Calculations on Sc6SbAs2P3 (space group C2/m) with r²SCAN yield a nearest neighbours (Sc–P) of 2.62 Å, a nearest neighbours (Sc–As) of 2.73 Å and a nearest neighbours (Sc–Sb) of 2.85 Å.
Calculations on V2AcRb3O8 (space group P-3m1, no. 164) with r²SCAN yield a nearest neighbours (V–O) of 1.65 Å, a nearest neighbours (Ac–O) of 2.47 Å and a nearest neighbours (Rb–O) of 2.69 Å.
With r²SCAN+rVV10, we obtain for AgTmP2Se6 (space group P-31c, no. 163) a nearest neighbours (P–Se) of 2.19 Å, a nearest neighbours (Tm–Se) of 2.82 Å and a nearest neighbours (Ag–Se) of 2.90 Å.
Calculations on Ti9In3O2 (space group C2) with r²SCAN yield a nearest neighbours (Ti–O) of 2.10 Å and a nearest neighbours (Ti–In) of 2.87 Å.
Calculations on C10H8F3LiN4O (space group P-1, no. 2) with r²SCAN+rVV10 yield a nearest neighbours (C–H) of 1.09 Å, a nearest neighbours (C–N) of 1.15 Å, a nearest neighbours (C–F) of 1.34 Å, a nearest neighbours (C–O) of 1.44 Å and a nearest neighbours (Li–O) of 1.94 Å.
Calculations on AlNi5Sc12 (space group Immm, no. 71) with r²SCAN yield a nearest neighbours (Ni–Ni) of 2.34 Å, a nearest neighbours (Sc–Ni) of 2.49 Å and a nearest neighbours (Sc–Al) of 3.05 Å.
With r²SCAN, we obtain for In6AgBa (space group P4/mmm, no. 123) a nearest neighbours (In–In) of 2.80 Å, a nearest neighbours (Ag–In) of 2.91 Å and a nearest neighbours (Ba–In) of 3.80 Å.
Calculations on VSnTlF6 (space group P1, no. 1) with r²SCAN+U yield a nearest neighbours (V–F) of 1.85 Å, a nearest neighbours (Sn–F) of 2.19 Å and a nearest neighbours (Tl–F) of 2.68 Å.
With r²SCAN, we obtain for LaAcAs2O8 (space group I-4m2, no. 119) a nearest neighbours (As–O) of 1.69 Å, a nearest neighbours (La–O) of 2.49 Å and a nearest neighbours (Ac–O) of 2.52 Å.
With r²SCAN, we obtain for ZnBa4O (space group Cmcm, no. 63) a nearest neighbours (Ba–O) of 2.50 Å and a nearest neighbours (Ba–Zn) of 3.48 Å.
With r²SCAN, we obtain for IrBi2AgO6 (space group R3, no. 146) a nearest neighbours (Ir–O) of 1.98 Å, a nearest neighbours (Ag–O) of 2.26 Å and a nearest neighbours (Bi–O) of 2.31 Å.
Calculations on NaCd2Zn2P3 (space group R-3m) with r²SCAN yield a nearest neighbours (Zn–P) of 2.36 Å, a nearest neighbours (Cd–P) of 2.60 Å and a nearest neighbours (Na–P) of 3.08 Å.